Simulation summary

formula	space group	case	functional	static ε$_{r}$	lab value
NaBiTi2O6	R3	-	r2SCAN meta-GGA	79	Bi0.5Na0.5TiO3 (alloy, R3c): static permittivity = 302.6 (ceramic, at 1 kHz)
orthorhombic SnGe$_{2}$SiO$_{8}$	Cmmm, orthorhombic	-	GGA-PBEsol	15	-
stibiocolumbite (SbNbO$_{4}$)	-	biaxially strained by -0.5% in the (001) plane	GGA-PBEsol	64	-
zinc blende BeO	-	biaxially strained by +1.6% in the (111) plane	GGA-PBE	8	unstrained BeO (P63mc): static permittivity = 6.9
orthorhombic Ga$_{5}$AlP$_{6}$	C222, orthorhombic	biaxially strained by -2.4% in the (001) plane	GGA-PBEsol	12	-
sphalerite (ZnS)	-	under 6 GPa	GGA-PBEsol	8	ZnS (sphalerite, F-43m) at ambient pressure: static permittivity = 8
rhombohedral Mg$_{2}$ZrGeO$_{6}$	R3, rhombohedral	-	GGA-PBE	16	-
trigonal LuInN$_{2}$	P3m1, trigonal	constrained to the ScInN$_{2}$ lattice	DFT-LDA	11	-